the gas-phase dissociative ionization e⁻ + GeMe3(NEt2) → GeMe2(NEt2)⁺ + CH3 + 2 e⁻ was studied in PBE0-D3(BJ)//ωB97X-D3(BJ) (remark: not checked against measurements), where its thermochemical threshold at 0 K equals 8.74 eV.